Simulation summary

crystal	symmetry	case	theory	one-shot GW bandgap correction ΔEg on top of HSE06 [eV]
Sr2BN2(N3)	R-3m, No. 166	start: HSE06	derived from G0W0 from HSE06	1.27
Cs3Pb2F9	R3m, No. 160	-	derived from G0W0 from HSE06	1.99
Rb2O2	P4_2/mnm, No. 136	start: HSE06	derived from G0W0 from HSE06	1.75
double perovskite Ba2InSbO6	-	-	derived from G0W0 from HSE06	0.95
K2PdClF3	Amm2	-	derived from G0W0 from HSE06	2.13
K2VAsO5	Pm, No. 6	start: HSE06	derived from G0W0 from HSE06	1.65
CsCH3	P6_3mc, No. 186	start: HSE06	derived from G0W0 from HSE06	1.57
Rb2SiH6	Fm-3m, No. 225	start: HSE06	derived from G0W0 from HSE06	1.90
KVO3	Pbcm, No. 57	-	derived from G0W0 from HSE06	1.24
SnNH	P2_13, No. 198	start: HSE06	derived from G0W0 from HSE06	0.41
Li2O2	P-6m2, No. 187	-	derived from G0W0 from HSE06	2.37
CsCaSb	P4/nmm, No. 129	start: HSE06	derived from G0W0 from HSE06	0.50